Simulation summary

compound & symmetry & case & functional & min. optical phonon freq. at Γ (imag. as negative) [cm^-1] \\
\hline
PtTiSi & Pnma & - & PET-OMAD-S (machine-learned potential) & 78.77 \\
GeGa2Te4 & - & sheet & PET-OMat-S (machine-learned potential) & -63.61 \\